TiN(111) with 1 ML O on the next N sites, H on 1/3 of the O, and adsorbed O3 (coverage 1.08 per nm², reacted: split into O (on Ti) and O2 (on Ti), 1 O-O bond opened) was studied in rev-vdW-DF2 (remark: not checked against measurements; an idealized termination; other products may be lower), where its reactive adsorption energy from the gas (negative if exothermic) equals -6.71 eV.
Interstitial F in zinc-blende ZnSe in F-43m was studied in HSE06 (remark: a lower state may be missing; this method missed its lab check), where its highest stable charge state equals 1 e and its lower end of the stable charge-state range equals -1 e.
Within HSE06, an O vacancy next to 2 N incorporated in place of 2 O near the interface of an amorphous SiO2 film on amorphous InGaZnO4 in model 2 (0.5 Å into the a-InGaZnO4 from interface 2) (remark: one site in one model; a metastable level; includes a wider rearrangement of the stack; this method missed its lab check) is found to have a (+1/0) charge transition level above the VBM of amorphous InGaZnO4 of 1.08 eV.
the surface reaction SiClN(CH3)2* → SiN(CH3)2* + Cl* on the Si-terminated PtSi(011) surface (axes b < a < c) was studied in harmonic transition-state theory on optB88-vdW//rev-vdW-DF2 (remark: the same calculation in rev-vdW-DF2 missed its lab check on barriers), where its log10 of the rate constant of the forward reaction in s⁻¹ at 200 °C equals 6.2, its log10 of the rate constant of the forward reaction in s⁻¹ at 300 °C equals 7.6, its log10 of the rate constant of the forward reaction in s⁻¹ at 400 °C equals 8.5 and its common logarithm of the rate constant of the back reaction in s⁻¹ per site, at 300 °C and unit coverages equals 5.1.
A Cr_Hf center in ordered Hf0.5Zr0.5O2 in No. 7 (ordered phase of the alloy, minimum-energy defect configuration at each q) was studied in HSE06 (remark: the supercell may bias an open shell's anisotropy; not checked against measurements), where its P_min (q = -1, EF at VBM), lowest principal value of the elastic dipole tensor Pij (P > 0 for expansion) equals -4.3 eV, its middle principal elastic dipole moment at charge -1, Fermi level at VBM (sign convention: positive expands the crystal) equals -3.0 eV and its highest principal component of the elastic dipole tensor, P_max (charge state -1, Fermi level at the valence band maximum, positive for expansion of the host) equals 3.6 eV.
A vacancy on B's site in zinc-blende BP in F-43m (charge -3, no free-carrier scattering) was studied in HSE06 (partly with r²SCAN force constants) + T-matrix and Boltzmann transport (remark: the same calculation in r2SCAN missed its lab check on dopants that give free carriers; from a small supercell, whose images affect the defect strongly; a lower structure may have been missed; this charge state may not be the stable one), where its phononic thermal conductivity at room temperature with 1 × 10¹⁷ defects per cubic centimeter equals 533 W/m·K, its kL (300 K, defect conc. 1e18 cm⁻³) equals 508 W/m·K, its phononic thermal conductivity at room temperature with 1 × 10¹⁹ defects per cubic centimetre equals 385 W/m·K, its κL at room temperature with 1 × 10²⁰ defects/cm³ equals 183 W/m·K and its lattice part of the thermal conductivity at room temperature with 1 × 10²¹ defects per cm³ equals 63.7 W/m·K.
Ag adatom on a free-standing 1T-PtS2 monolayer containing a single top-layer S vacancy was studied in RPBE on r²SCAN+rVV10 geometries (remark: the same calculation in r2SCAN+rVV10 missed its lab check), where its binding energy at the global-minimum site with respect to the free atom, positive if bound equals 1.50 eV, its energy of the transition state for crossing the sheet, with the free atom as zero equals 1.25 eV, its energy of the lowest-energy site referenced to the adatom on the pristine sheet equals -0.98 eV and its saddle-point energy for permeation through the sheet, relative to an adatom on the pristine sheet equals 1.78 eV.
Within r²SCAN, C-segregated Ru(0001)/α-quartz SiO2(0001) coincidence interface, O-terminated (Γ = 1/0.82 atoms/nm², 13:4 interface supercell, twisted by 13.9°, SiO2 lattice strained -0.9% and -0.9%) (remark: not checked against measurements; an idealized interface, with no sites tried inside the SiO2; the fracture surfaces are metastable; the bare oxygen-rich face may have a lower form) is found to have a surface segregation energy of an interstitial solute from bulk Ru onto the Ru fracture surface (< 0 when bound) of -1.73 eV.